Computed values

[HSE06@PBE] In2SeS (R3m): calculated min. direct gap = 1.195 eV
[DFT (LDA)] PbHgSe2 (No. 187): N(E) within ~0.2 eV of E_F = 0.142 states/eV per atom
[AM05] Sn3Ge7 (No. 160) (remark: doubtful): N(E) within ~0.2 eV of E_F = 0.056 states/eV per atom
[PET-OMat-S (machine-learned potential)] MoNbN2 (No. 123): C44 = 40.98 GPa, ν_H = 0.379
[MACE-MPA-0 (machine-learned potential)] Pd3Pt3GeSi2 (No. 174): G_H = 45.36 GPa, VRH-averaged elastic modulus E = 125.8 GPa, C11 = 250.7 GPa, C12 = 170.1 GPa, C13 = 156.0 GPa, C33 = 206.7 GPa
[PET-OMat-S+D3(BJ) (machine-learned potential)] Al3PAsSb (Cm): mean atomic volume = 24 Å³ per atom
[PBE+D3(BJ)] WReS4 (Cm), +1.5% biaxial strain in the (100) plane: mean atomic volume = 18 Å³ per atom
[DFT-PBEsol] layered perovskite K2MnF4: lattice parameter a = 4.176 Å, unit-cell edge length c = 13.11 Å, density ρ = 3.038 g/cm^3, mean distance to the closest neighbouring atom = 2.225 Å, shortest center-to-vertex distance in the Mn coordination polyhedron = 2.088 Å, longest Mn bond length in the first coordination shell = 2.096 Å; vs lab value: a = 4.171, c = 13.259 Å (tetragonal), density 3 g/cm³ (K2NiF4 type, pycnometry)